{"compound": "zinc indium gallium oxide ZnInGaO4", "space_group": "R3m", "system": "substitutional chromium impurity at the indium site (Cr_{In}), ordered model, charge state 0, 3 unpaired spins, defect density 1e20 cm^-3, relaxation time approximation at 300 K", "method": "HSE06 (partly with r²SCAN force constants) + T-matrix and Boltzmann transport", "remark": "the same calculation in r2SCAN missed its lab check; leaves out scattering by the defect's spin or reorientation; the real, disordered material conducts heat much less well", "frequency below which phonons contribute 50% of κL [THz]": 1.8, "MFP below which phonons contribute 50% of the lattice thermal conductivity [nm]": 180}
{"compound": "dried amorphous SiO2 substrate with exposed, strained silicon sites and 1.4 × 10¹⁴ free OH groups per cm²", "system": "surface Si atom (bonded to H and 3 O; 1.4 Å below the adsorbate-free surface's top heavy atom) beside reacted SiH3(NiPr2) (split into C6H16NSi (on O) and H (on Si)), surface coverage 0.69 nm⁻²", "method": "r²SCAN+rVV10", "remark": "one small patch, and a learned potential made the glass; the surface is metastable, as it has a lower form; other products may be lower", "bond length d(Si-H) [Å]": 1.47, "shortest Si-O bond distance [Å]": 1.62, "longest Si-O bond distance [Å]": 1.64}